formula & space group & system & method & result \\
\hline
Ta9Os8AuSn3Sb6 & P31m, trigonal & - & r²SCAN & rigidity modulus 80 GPa; E 211 GPa \\
PtVB5P6O26 & P2, monoclinic & - & HSE06 & computed energy band gap 2.23 eV \\
BaLaFeO4 & I4mm & - & HSE06 with independent particles & V_d (HSE06 bands) 24.6; ion-clamped IPA dielectric constant computed on HSE06 bands 4.35; linear absorption coefficient at a wavelength of 193 nm from HSE06 hybrid-functional bands 43.45 per μm \\
CaAs2O6 & P63/mcm, hexagonal & wavelength: 193, thickness: 2000, diameter: 80, bias: 5, gap: HSE06, bands: semilocal & a photodiode's simulation (drift-diffusion, with HSE06's gap and AMSET on r2SCAN's bands) & photodiode 3 dB bandwidth 5.37 GHz; quantum efficiency η at λ = 193 nm 100 %; efficiency-bandwidth product 5.37 GHz; saturation photocurrent density 474.2 A/cm² \\